Calculated properties

We ran rev-vdW-DF2 on the surface reaction W(C2H4)F5_ads → WF5_ads + C2H4_ads over W(110) (remark: the saddle is mainly another motion than the bond's breaking) and found that its W-C distance in the transition state (breaking bond) is 3.27 Å, its magnitude of the transition state's imaginary frequency (rigid slab) is 62 cm-1, its net Bader charge on the adsorbate in the transition state is -1.96 e and its zero-point correction to the forward barrier is 0.00 eV.
When the reaction W(CH3)6* + H* → W(CH3)5* + CH4* on Si-terminated tetragonal WSi2(112) is calculated with rev-vdW-DF2, the W-C distance in the transition state (breaking bond) is 2.47 Å, the C-H distance in the transition state (forming bond) is 1.59 Å, the magnitude of the transition state's imaginary frequency (rigid slab) is 1110 cm-1, the net Bader charge on the adsorbate in the transition state is -0.26 e and the zero-point correction to the forward barrier is -0.04 eV.